PBEsol gives Si: the Si(001) surface with 2 P and 2 H added, structure b5d3bf a ΔE vs. initial structure of -2.89 eV.